{"formula": "Pd3Cd", "sg": "Pm-3m, #221", "xc": "r2SCAN", "volume [Å³/atom]": 15.8}